Computed values

Formula & Symmetry & Case & Theory & Remark & Result \\
\hline
orthorhombic SrAsF & Cmcm & - & optB88-vdW & - & calculated band gap 0.00 eV \\
Mg2Fe3P & R-3m & - & r2SCAN & not the ground state & lattice constant a 4.961 Å; lattice constant c 11.37 Å \\
Ni4Al & I4/m & (001) surface, 3.5 Å film & PBEsol & - & work function 4.89 eV \\
monoclinic La$_{3}$Pt$_{2}$Si$_{4}$ & C2/m & - & PET-OMat-S (machine-learned potential) & without LO-TO splitting & highest zone-center phonon frequency 373 cm⁻¹ \\
Ti3MnRh2 & P4/mmm & neutral Ti-on-Mn antisite, 24-atom cell & HSE12s & - & density of states within about 0.4 eV of the Fermi level 0.581 states/eV per atom \\
Fe2Si7GeAs3P5 & P1 & - & PBEsol & - & calculated band gap 0.89 eV \\
BaBi2F12 & P-1 & - & SevenNet-l3i5+D3(BJ) (machine-learned potential) & - & formation energy -2.36 eV per atom \\
orthorhombic HfZrGe$_{2}$(010) surface & Pmc2$_{1}$ & 10.7-Å-thick slab & r2SCAN & - & surface energy 2.20 J/m² \\
tetragonal Nb$_{5}$Ru$_{3}$(110) surface & P4/mmm & 11.2-Å-thick slab & MS-B86bl & - & density of states within about 0.2 eV of the Fermi level 0.943 states/eV per atom \\
Ni3Fe & P63/mmc & (0001) surface, 6.0 Å film & r2SCAN & - & work function 5.10 eV \\
Fe2Te & P-3m1 & - & r2SCAN+SOC & - & density of states within about 0.2 eV of the Fermi level 0.590 states/eV per atom; largest spin moment on one atom 2.754 μB; largest orbital moment on one atom, in size 0.063 μB \\
BeZnS$_{2}$ & - & (11$\bar{2}$0)-oriented slab, ~7 Å slab cut parallel to {110} of the cubic parent structure, with O occupying the outermost S sites & PBEsol & - & mean distance to the nearest neighbour 1.916 Å; height between the outermost atoms 5.245 Å; distance from a replaced site to the nearest atom of the rest of the film 1.523 Å \\